* LiMn3(HSeO3)6(SeO3)2 (space group No. 148): r2SCAN+U shifted to the HSE06 gap static index of refraction (electronic only) 1.83, ion-clamped dielectric constant 3.37, real part of the complex refractive index at 589 nm 1.88, birefringence in the long-wavelength limit 0.006, birefringence at 589 nm 0.004, Abbe number (ν_d) 25
* Mn2O3 (space group No. 148): r2SCAN+U shifted to the HSE06 gap static index of refraction (electronic only) 2.79, ion-clamped dielectric constant 7.77, real part of the complex refractive index at 589 nm 3.49, birefringence in the long-wavelength limit 0.112, birefringence at 589 nm 0.564, direct absorption onset at α = 1 μm⁻¹ 1.49 eV [measured: Mn2O3 (phase not stated): refractive index = 2.33 (at 589 nm)]
* C10H8Cl2N8Zn (space group No. 9): r2SCAN+rVV10 shifted to the HSE06 gap static index of refraction (electronic only) 1.79, ion-clamped dielectric constant 3.19, real part of the complex refractive index at 589 nm 1.83, birefringence in the long-wavelength limit 0.234, birefringence at 589 nm 0.257, Abbe number (ν_d) 26
* C10H8Br2CdN2 (space group Pban): r2SCAN+rVV10 shifted to the HSE06 gap static index of refraction (electronic only) 1.85, ion-clamped dielectric constant 3.41, real part of the complex refractive index at 589 nm 1.90, birefringence in the long-wavelength limit 0.304, birefringence at 589 nm 0.354, Abbe number (ν_d) 21
* Fr2NaScCl6 (space group No. 225): r2SCAN+rVV10 shifted to the HSE06 gap static index of refraction (electronic only) 1.73, ion-clamped dielectric constant 3.01, real part of the complex refractive index at 589 nm 1.76, Abbe number (ν_d) 40, direct absorption onset at α = 1 μm⁻¹ 5.66 eV, calculated energy difference ΔE (absorption onset minus band gap) 0.11 eV
* In2GeF6 (space group No. 225): r2SCAN shifted to the HSE06 gap static index of refraction (electronic only) 1.75, ion-clamped dielectric constant 3.05, real part of the complex refractive index at 589 nm 1.80, Abbe number (ν_d) 20, direct absorption onset at α = 1 μm⁻¹ 4.62 eV, calculated energy difference ΔE (absorption onset minus band gap) 0.12 eV
* Ca2B8O15 (space group No. 2): r2SCAN shifted to the HSE06 gap static index of refraction (electronic only) 1.61, ion-clamped dielectric constant 2.60, real part of the complex refractive index at 589 nm 1.63, birefringence in the long-wavelength limit 0.114, birefringence at 589 nm 0.143, Abbe number (ν_d) 31
* LiAgBr2 (space group No. 115): r2SCAN+rVV10 shifted to the HSE06 gap static index of refraction (electronic only) 1.82, ion-clamped dielectric constant 3.30, real part of the complex refractive index at 589 nm 1.86, birefringence in the long-wavelength limit 0.013, birefringence at 589 nm 0.013, Abbe number (ν_d) 27